YAuGa (Imm2) / r²SCAN / ρλ along the worst axis: 26.9 ×10⁻¹⁶ Ω m²